Computed values

| crystal | system | method | remark | result |
|---|---|---|---|---|
| NH₂/H-terminated AlN(101̄0), with one NH₂ per surface Al and one H per surface N | reaction N-AlMe(OiPr)* + NH2 → N-Al(NH2)(OiPr)* + Me (ligand's substitution by a radical; following N-H* + AlMe2(OiPr) → N-AlMe(OiPr)* + CH4; the grafted Al is bonded to one N and one NH2 of the surface), surface cell area 0.93 nm² | r2SCAN+rVV10 | - | zero-point correction to the activation barrier (from the adsorbed state) 0.03 eV; zero-point correction to the transition-state energy (relative to the separated reactants) 0.12 eV; zero-point correction to the adsorption energy before reaction 0.09 eV; zero-point correction to the reaction energy (from the separated reactants to the separated products) 0.03 eV |
| hydroxylated (001) surface of anatase TiO₂, bearing 4.7 terminal OH groups per square nanometre | reaction OH* + MeOH → OMe* + H2O (surface group's replacement), surface cell area 1.28 nm² | r2SCAN+rVV10 | - | zero-point correction to the activation barrier (from the adsorbed state) -0.10 eV; zero-point correction to the transition-state energy (relative to the separated reactants) -0.03 eV; zero-point correction to the adsorption energy before reaction 0.07 eV; zero-point correction to the reaction energy (from the separated reactants to the separated products) -0.04 eV |
| am-Al₂O₃ with 7.2 F per nm² of surface | ligand transfer F* + Al(C2H5)3 → C2H5* + AlF(C2H5)2, which hands C2H5 to a top Al atom (originally bonded to 2 O and 2 F), surface unit cell of 1.11 nm² | r2SCAN+rVV10 | one patch of a glass that a learned potential made; the surface is metastable, as it has a lower form | zero-point correction to the activation barrier (from the adsorbed state) -0.02 eV; zero-point correction to the transition-state energy (relative to the separated reactants) 0.05 eV; zero-point correction to the adsorption energy before reaction 0.07 eV; zero-point correction to the reaction energy (from the separated reactants to the separated products) 0.02 eV |
| biaxially strained (−3.0%) clean Ge(001)-(2×1) | reaction Si2H6(g) → SiH3* + SiH3* (dissociative adsorption; the two halves go to the two atoms of one dimer) at whichever two nearby dimer atoms give the lowest path (bare Ge and bare Ge), surface cell area 2.41 nm² | r2SCAN+rVV10 | - | zero-point correction to the activation barrier (from the adsorbed state) -0.05 eV; zero-point correction to the transition-state energy (relative to the separated reactants) -0.04 eV; zero-point correction to the adsorption energy before reaction 0.01 eV; zero-point correction to the reaction energy (from the separated reactants to the product) 0.04 eV |
| β2(2×4) InAs (001) slab with an otherwise bare surface | reaction C2H5* → H* + C2H4(g) (β-hydride elimination; the group's β H atom goes to a surface As atom that is bonded to its site) at a threefold atom at the trench's edge and the dimer atom that it bears (In-C2H5 and bare As), surface cell area 2.96 nm² | r2SCAN+rVV10 | - | zero-point correction to the activation barrier (from the start of the path) -0.18 eV; zero-point correction to the reaction energy (to the separated products) -0.16 eV |
| amorphous SiO₂ slab carrying 4.1 F atoms per nm² of surface | etch step (*O)SiF3 + HF(g) + HF(g) → *OH + HF(g) + SiF4(g) (HF breaking the last Si-O back bond, with a second HF as the proton's relay; once the site has reacted with 2 HF), at the Si atom initially coordinated to three F at 1.56, 1.57 and 1.57 Å and one O at 1.60 Å, breaking the 1.60 Å bond, 1.45 nm² supercell | r2SCAN+rVV10 | one patch of a glass that a learned potential made; one site of one small amorphous model; the surface is metastable, as it has a lower form | zero-point correction to the activation barrier (from the adsorbed state) -0.08 eV; zero-point correction to the transition-state energy (relative to the separated reactants) 0.08 eV; zero-point correction to the co-adsorption energy of both molecules before reaction 0.17 eV; zero-point correction to the reaction energy (from the separated reactants to the separated products) 0.07 eV |
| otherwise clean 2×1 surface of fully strained Si₀.₅Ge₀.₅(001) on Si, in-plane strain −2.0% | reaction Ga(CH3)2* → GaCH3* + CH3* (decomposition of an adsorbed fragment; the group's CH3 moves to a surface Si atom that is three or more bonds from its site, and its Ga atom bonds to a surface Ge atom that is two bonds from its site) at the two atoms of one dimer (Si-Ga(CH3)2 and Si-CH3), surface cell area 2.36 nm² | r2SCAN+rVV10 | one random arrangement of the alloy; the reference surface isn't in its lowest form; the reference surface relaxed to a lower form | zero-point correction to the activation barrier -0.01 eV |
| β-Si₃N₄(101̄0) with surface group densities of 4.5 nm⁻² for NH₂ and 4.5 nm⁻² for NH | etch step (*N)2Si(OH)2 + H2O(g) → (*N)Si(OH)3 + *NH (H2O breaking the Si-N back bond; once the site has reacted with 1 H2O), 1.32 nm² supercell | r2SCAN+rVV10 | - | zero-point correction to the activation barrier (from the adsorbed state) -0.08 eV; zero-point correction to the transition-state energy (relative to the separated reactants) 0.00 eV; zero-point correction to the adsorption energy before reaction 0.08 eV; zero-point correction to the reaction energy (from the separated reactants to the product) 0.10 eV |